Calculated properties

tetragonal Cu5 Zn3 (space group P4/mmm) / r2SCAN / ⟨V$_{Bader}$⟩(Cu): 12.3 Å3 / ⟨V$_{Bader}$⟩(Zn): 12.0 Å3
monoclinic Mg2 Ni3 Sb3 Ta1 (space group Cc) / r2SCAN / ⟨V$_{Bader}$⟩(Mg): 5.9 Å3 / ⟨V$_{Bader}$⟩(Ta): 15.8 Å3 / ⟨V$_{Bader}$⟩(Ni): 16.9 Å3 / ⟨V$_{Bader}$⟩(Sb): 27.9 Å3
monoclinic ordered Ba$_{2.5}$Sr$_{0.5}$Pt$_{2}$ (space group C2/m) / r2SCAN / ⟨V$_{Bader}$⟩(Ba): 39.6 Å3 / ⟨V$_{Bader}$⟩(Sr): 20.1 Å3 / ⟨V$_{Bader}$⟩(Pt): 42.1 Å3
rhombohedral Cr1 F6 Fe1 (space group R-3) / r2SCAN+U / ⟨V$_{Bader}$⟩(Fe): 7.2 Å3 / ⟨V$_{Bader}$⟩(Cr): 7.4 Å3 / ⟨V$_{Bader}$⟩(F): 13.6 Å3
Mg2AgAu (space group P4/mmm) / r2SCAN / ⟨V$_{Bader}$⟩(Mg): 6.0 Å3 / ⟨V$_{Bader}$⟩(Ag): 28.5 Å3 / ⟨V$_{Bader}$⟩(Au): 30.6 Å3
orthorhombic Ge1 Pd2 Sc1 (space group Cmcm) / r2SCAN / ⟨V$_{Bader}$⟩(Sc): 11.0 Å3 / ⟨V$_{Bader}$⟩(Pd): 19.9 Å3 / ⟨V$_{Bader}$⟩(Ge): 15.6 Å3
LaAuAl (space group Imm2) / r2SCAN / ⟨V$_{Bader}$⟩(La): 22.7 Å3 / ⟨V$_{Bader}$⟩(Au): 32.5 Å3 / ⟨V$_{Bader}$⟩(Al): 15.8 Å3
orthorhombic As1 Bi1 Cu2 Rb4 (space group Amm2) / r2SCAN+rVV10 / ⟨V$_{Bader}$⟩(Rb): 30.7 Å3 / ⟨V$_{Bader}$⟩(Cu): 25.8 Å3 / ⟨V$_{Bader}$⟩(Bi): 53.6 Å3 / ⟨V$_{Bader}$⟩(As): 40.4 Å3
TaPd2Pt (space group I4/mmm) / r2SCAN / ⟨V$_{Bader}$⟩(Ta): 12.6 Å3 / ⟨V$_{Bader}$⟩(Pd): 15.3 Å3 / ⟨V$_{Bader}$⟩(Pt): 18.1 Å3
Sr3RuN3 (space group P63/m) / r2SCAN / ⟨V$_{Bader}$⟩(Sr): 19.8 Å3 / ⟨V$_{Bader}$⟩(Ru): 20.9 Å3 / ⟨V$_{Bader}$⟩(N): 17.5 Å3
monoclinic As3 Bi2 K3 O12 (space group C2/c) / r2SCAN / ⟨V$_{Bader}$⟩(K): 18.8 Å3 / ⟨V$_{Bader}$⟩(Bi): 18.3 Å3 / ⟨V$_{Bader}$⟩(As): 7.9 Å3 / ⟨V$_{Bader}$⟩(O): 16.0 Å3
TiFeZn4 (space group F-43m) / r2SCAN / ⟨V$_{Bader}$⟩(Ti): 11.9 Å3 / ⟨V$_{Bader}$⟩(Fe): 15.4 Å3 / ⟨V$_{Bader}$⟩(Zn): 14.1 Å3